Calculations on the Fe3Ir5B2 (110) surface (No. 127) with r2SCAN yield a WF of 4.47 eV.